Simulation summary

At the GGA-PBE level, a neutral Ge vacancy (site 7 of 9) in SnGe9 in R3m (30-atom cell, Sn-rich) (remark: doubtful: it includes the strain energy of another functional's geometry) shows a defect formation energy of 1.76 eV.
According to MACE-MPA-0 (machine-learned potential), a neutral Co-on-Ge antisite (next to 6 Co and 4 Ni) in Co2Ni2SiGe in Pm (24-atom cell, from the pure elements) has a defect formation energy of 1.34 eV.
At the r²SCAN level, a neutral Te-site vacancy (next to 3 W) in WMoTe<sub>4</sub> in P-6m2 (24-atom cell, from the pure elements) (remark: doubtful: it includes the strain energy of another functional's geometry) shows a defect formation energy of 3.16 eV.
At the GGA-PBE level, a neutral Ga-site vacancy (site 1 of 3) in Ga<sub>3</sub>AlN<sub>2</sub>P<sub>2</sub> in P3m1 (32-atom cell, from the pure elements) (remark: doubtful: it includes the strain energy of another functional's geometry) shows a defect formation energy of 1.18 eV.
According to GGA-PBE, a neutral Ti interstitial in BaTiO3 in Cmm2 (under +2.4% of biaxial strain in the (110) plane, 30-atom cell, from the pure elements) (remark: doubtful) has a defect formation energy of 3.35 eV.
At the r²SCAN+D3(BJ) level, a neutral Cl-site vacancy (site 2 of 2) in bismuth monochloride in C2/m (24-atom cell, Cl-rich) (remark: doubtful) shows a defect formation energy of 2.67 eV.
According to r²SCAN, neutral Se on the Te site (site 1 of 6) in Te<sub>11</sub>Se in P1 (36-atom cell, Te-rich) (remark: doubtful: it includes the strain energy of another functional's geometry) has a defect formation energy of -0.64 eV.
At the MACE-MPA-0 (machine-learned potential) level, a neutral Sb-site vacancy in InAlAsSb in P3m1 (36-atom cell, from the pure elements) shows a defect formation energy of 2.77 eV.
According to GGA-PBE, neutral Hf on the Ti site in Hf<sub>2</sub>AlTiC<sub>4</sub> in Pmmm (32-atom cell, from the pure elements) (remark: doubtful: it includes the strain energy of another functional's geometry) has a defect formation energy of 0.11 eV.
At the MACE-MPA-0 (machine-learned potential) level, a neutral Nb-site vacancy in Nb<sub>2</sub>CO in R-3m (28-atom cell, from the pure elements) shows a defect formation energy of 1.02 eV.
At the r²SCAN level, neutral Fe on the Ni site in NiFe in R-3m (32-atom cell, Ni-rich) (remark: doubtful: it includes the strain energy of another functional's geometry) shows a defect formation energy of 0.02 eV.
According to PBE+D3(BJ), neutral S on the Br site in antimony sulfobromide in Pnma (24-atom cell, from the pure elements) has a defect formation energy of 1.89 eV.
According to optB88-vdW, a neutral Ni-site vacancy in Ni<sub>2</sub>SbPS<sub>6</sub> in P31m (30-atom cell, from the pure elements) (remark: doubtful: it includes the strain energy of another functional's geometry) has a defect formation energy of 1.57 eV.
According to PBE+D3(BJ), a neutral Li interstitial in Ga4Te3Se in P3m1 (under +2.25% of biaxial strain in the (0001) plane, 32-atom cell, from the pure elements) has a defect formation energy of -0.53 eV.
According to MACE-MPA-0 (machine-learned potential), a neutral Sc-site vacancy (site 2 of 3) in ScInN<sub>2</sub> in P3m1 (36-atom cell, from the pure elements) has a defect formation energy of 5.99 eV.
According to GGA-PBEsol, a neutral Cu interstitial in GaF3 in R-3c (32-atom cell, F-rich) (remark: doubtful: it includes the strain energy of another functional's geometry) has a defect formation energy of 3.13 eV.
At the LDA level, a neutral Li-site vacancy in griceite (lithium fluoride) (32-atom cell, Li-rich) (remark: doubtful: it includes the strain energy of another functional's geometry) shows a defect formation energy of 7.32 eV.
At the PET-OMat-S+D3(BJ) (machine-learned potential) level, a neutral S vacancy (site 1 of 3) in Ti2ZrS6 in P-3m1 (36-atom cell, from the pure elements) shows a defect formation energy of 3.37 eV.
According to rev-vdW-DF2, a neutral Te-site vacancy (site 4 of 4) in Ge<sub>5</sub>STe<sub>4</sub> in Cm (30-atom cell, from the pure elements) (remark: doubtful: it includes the strain energy of another functional's geometry) has a defect formation energy of 2.47 eV.
According to GGA-PBEsol, a neutral S-site vacancy in a sheet of tungsten disulfide (36-atom cell, S-rich) has a defect formation energy of 3.06 eV.
According to SCAN, neutral Sn on the Pt site in Sn<sub>2</sub>PtS<sub>6</sub> in P-3m1 (36-atom cell, from the pure elements) (remark: doubtful: it includes the strain energy of another functional's geometry) has a defect formation energy of 0.25 eV.
At the SevenNet-l3i5 (machine-learned potential) level, a neutral Si vacancy in TiSi2O6 in C222 (36-atom cell, from the pure elements) shows a defect formation energy of 13.23 eV.
According to MACE-MPA-0 (machine-learned potential), a neutral S vacancy (site 4 of 4) in Zn5S4Se in Cm (30-atom cell, from the pure elements) has a defect formation energy of 3.81 eV.
According to GGA-PBEsol, a neutral Al-site vacancy in ScAlN<sub>2</sub> in P4/mmm (64-atom cell, from the pure elements) has a defect formation energy of 5.64 eV.
At the GGA-PBE level, a neutral Si-on-Ni antisite in CoNiSi4 in P4/mmm (24-atom cell, from the pure elements) shows a defect formation energy of 2.96 eV.
At the GGA-PBEsol level, a neutral Ta-site vacancy in TiTaAl<sub>6</sub> in P4/mmm (32-atom cell, from the pure elements) shows a defect formation energy of 1.74 eV.
At the PET-OMat-S (machine-learned potential) level, neutral In on the As site (site 3 of 4) in In<sub>2</sub>GaSbAs<sub>2</sub> in P3m1 (48-atom cell, from the pure elements) shows a defect formation energy of 1.23 eV.
At the r²SCAN+D3(BJ)-ATM level, neutral In on the Ag site (site 1 of 4) in Ag<sub>6</sub>InSn in Pmm2 (32-atom cell, from the pure elements) (remark: doubtful) shows a defect formation energy of -0.19 eV.
At the GGA-PBE level, a neutral In-on-Ga antisite (site 1 of 2) in AlInGa2S6 in R3 (30-atom cell, from the pure elements) (remark: doubtful: it includes the strain energy of another functional's geometry) shows a defect formation energy of 0.35 eV.
At the GGA-PBEsol level, a neutral Cu-site vacancy in cuprous chromite in C2/m (32-atom cell, from the pure elements) shows a defect formation energy of 0.66 eV.
At the r²SCAN level, a neutral Pb-site vacancy in SnPb<sub>3</sub>Se<sub>4</sub> in Pm-3m (32-atom cell, from the pure elements) shows a defect formation energy of 2.30 eV.
At the PBE+D3(BJ) level, a neutral Li-site vacancy in Li<sub>3</sub>SbTe<sub>4</sub> in P-43m (32-atom cell, from the pure elements) (remark: doubtful: it includes the strain energy of another functional's geometry) shows a defect formation energy of 2.70 eV.